First-principles data

crystal, system, functional, remark, energy to move that N into the electrode [eV]
"shorted parallel-plate capacitor made of (0001)-oriented WZ Al0.67Sc0.33N and (001)-oriented, ruthenium-terminated RuAl electrodes", "8 cation planes thick, ordered alloy with zigzag chains of the rarer cation, CsCl-type RuAl strained to fit the film, abrupt single-domain model, polarized from bottom to top, with one N moved from the film's outermost layer into the electrode at the top interface, one per 83 Å², neutral cell", LDA on r²SCAN+rVV10 geometries, not checked against measurements; the electrode is strained by up to 5.5%, 2.52
"shorted parallel-plate capacitor made of (0001)-oriented WZ Al0.67Sc0.33N and (001)-oriented, rhodium-terminated RhAl electrodes", "8 cation planes thick, ordered alloy with zigzag chains of the rarer cation, CsCl-type RhAl strained to fit the film, abrupt single-domain model, polarized from bottom to top, with one N moved from the film's outermost layer into the electrode at the bottom interface, one per 83 Å², neutral cell", PBEsol with a finer k-mesh on r²SCAN+rVV10 geometries, not checked against measurements; the electrode is strained by up to 5.3%, 3.30
short-circuited Al(111)/wurtzite Al0.67Sc0.33N(0001)/Al(111) capacitor, "8 cation planes thick, ordered alloy with zigzag chains of the rarer cation, fcc Al strained to fit the film, abrupt single-domain model, polarized from bottom to top, with one N moved from the film's outermost layer into the electrode at the bottom interface, one per 55 Å², neutral cell", PBEsol on r²SCAN+rVV10 geometries, not checked against measurements; an electrode reconstructed, 1.63
"shorted parallel-plate capacitor made of (0001)-oriented WZ Al0.67Sc0.33N and (001)-oriented, iridium-terminated IrAl electrodes", "8 cation planes thick, ordered alloy with zigzag chains of the rarer cation, CsCl-type IrAl strained to fit the film, abrupt single-domain model, polarized from bottom to top, with one N moved from the film's outermost layer into the electrode at the top interface, one per 83 Å², neutral cell", PBEsol on r²SCAN+rVV10 geometries, not checked against measurements; the electrode is strained by up to 5.7%, 3.67